We ran DFT-LDA on Pb2BiTaO6 [P4/mmm] and found that its electronic DOS in a window of about ±0.2 eV centered on the Fermi energy is 0.188 states/eV per atom.
When monoclinic ordered WSe1.25Te0.75 [Cm] is calculated with PBE+D3(BJ), the heat of formation is -0.35 eV atom⁻¹.
When orthorhombic WMoO5 [Amm2] is calculated with r²SCAN, the mean atomic volume is 13.1 Å3/atom.
When Ti2N [I41/amd] (on the lattice of Mo2N) is calculated with GGA-PBEsol, the nearest-neighbor distance averaged over all atoms is 1.947 angstrom and the avg. NN distance at the Ti site (3 neighbors) is 2.055 angstrom.
When HfZrMo2N4 [P-6m2] (-2% biaxial strain in the (0001) plane) is calculated with GGA-PBE, the lattice strain perpendicular to the (0001) planes is 1.146 %.
When monoclinic Ge2Sb2S5 [Cm] (+1% (001) biaxial strain) is calculated with GGA-PBEsol, the E_strain is 1.387 meV/atom and the ⟨σ_∥⟩ (tension positive) is 1.135 GPa.
When orthorhombic Ni6Ba4SO16 [Fmm2] is calculated with PBE+U, the magnetization M is 0.00 μB/atom.
When hexagonal VIn2CS [P-6m2] is calculated with GGA-PBEsol, the heat of formation is 0.21 eV atom⁻¹.
When Ge2Ga2Te5 [P-3m1] is calculated with r²SCAN+rVV10, the electronic DOS in a window of about ±0.2 eV centered on the Fermi energy is 0.343 states/eV per atom.
We ran r²SCAN on monoclinic Cr2Ta3HfC6 [C2] (FM spin arrangement) and found that its electronic DOS in a window of about ±0.4 eV centered on the Fermi energy is 0.244 states/eV per atom, its spin polarization near E_F is 9.23 % and its largest atomic spin magnetic moment is 2.524 μ_B.
We ran RPBE on matlockite-type BaHCl and found that its calculated E_g is 3.84 eV.
We ran GW (G0W0@PBE) on orthorhombic Mg4H7F [Amm2] and found that its calculated lowest direct bandgap is 7.108 eV.